Relaxed structures from a DFT study of SiHI3 adsorbed on Si/Ti-terminated C54-TiSi2(131) (axes a < b < c)

They can include metastable forms and reference structures, such as a clean host or a free molecule. Learned potentials proposed many of the starting structures, and made any amorphous part.

A slab (HI3Si49Ti24), relaxed in rev-vdW-DF2 with the first 36 atoms held:
77
Lattice="11.2998 0 0 -0.3276 9.7828 0 0 0 25" pbc="T T F"
Ti 2.534 0.134 6.02
Si -0.004 1.211 6
Si 8.731 2.317 6.04
Ti 6.192 3.394 6.02
Si 3.653 4.472 6
Si 1.088 5.578 6.04
Ti 9.849 6.655 6.02
Si 7.311 7.733 6
Si 4.746 8.839 6.04
Si 6.667 0.95 6.575
Si 4.103 2.057 6.615
Ti 1.564 3.134 6.596
Si 10.325 4.211 6.575
Si 7.76 5.317 6.615
Ti 5.221 6.395 6.596
Si 2.682 7.472 6.575
Si 0.117 8.578 6.615
Ti 8.879 9.656 6.596
Si 4.083 0.167 8.302
Si 1.518 1.274 8.342
Ti 10.279 2.351 8.322
Si 7.74 3.428 8.302
Si 5.175 4.535 8.342
Ti 2.636 5.612 8.322
Si 0.098 6.689 8.302
Si 8.832 7.796 8.342
Ti 6.294 8.873 8.322
Si 8.189 1.013 8.918
Ti 5.651 2.09 8.898
Si 3.112 3.168 8.878
Si 0.547 4.274 8.918
Ti 9.308 5.351 8.898
Si 6.769 6.428 8.878
Si 4.204 7.535 8.918
Ti 1.666 8.612 8.898
Si 10.427 9.69 8.878
Si 0.524 2.394 10.623
Si 4.187 5.651 10.61
Si 7.825 8.903 10.636
Si 5.592 0.262 10.697
Ti 3.05 1.337 10.655
Si 9.257 3.503 10.669
Ti 6.709 4.561 10.667
Si 1.597 6.775 10.678
Ti 10.367 7.851 10.659
Ti 9.743 1.027 11.156
Si 7.21 2.12 11.229
Ti 2.089 4.316 11.196
Si 10.876 5.402 11.172
Si 8.287 6.494 11.241
Si 3.209 8.665 11.172
Si 0.955 0.001 11.274
Si 4.602 3.271 11.3
Ti 5.741 7.568 11.316
Si 4.626 1.35 12.897
Si 1.993 2.491 12.949
Ti 10.788 3.538 12.874
Si 8.346 4.508 12.884
Si 5.588 5.643 12.942
Ti 3.129 6.756 12.87
Si 0.678 7.806 12.898
Si 9.324 8.995 12.946
Ti 7.128 0.247 12.968
Si 11.218 1.063 13.439
Ti 9.866 6.493 13.448
Si 7.414 7.403 13.378
Si 4.542 8.727 13.388
Ti 2.487 0.035 13.527
Si 8.794 2.07 13.471
Si 1.099 5.35 13.525
Ti 6.186 3.244 13.629
Si 3.563 4.292 13.588
Si 5.223 2.093 15.801
I 6.363 9.623 15.875
I 2.773 0.766 16.144
I 7.342 4.089 16.077
H 5.162 2.338 17.284
